Simulation summary

compound & space group & theory & r2SCAN-calculated oxygen adsorption energy ΔE_O [eV] & *OOH adsorption energy ΔE from r2SCAN [eV] & r2SCAN adsorption energy of O relative to that of OOH [eV] \\
\hline
tetragonal Pt$_{5}$HgP & No. 123 & r²SCAN & 0.082 & 3.05 & -2.97 \\